Calculations on Nb8Ta3 (C2/m) with r2SCAN yield a density of states N(E) averaged over approximately EF ± 0.4 eV of 1.357 states/eV per atom. Calculations on Ga2SiS (I-42d) with r2SCAN+D3(BJ)-ATM (remark: doubtful) yield a direction-averaged hole mass mh (harmonic mean) of 0.704 m₀.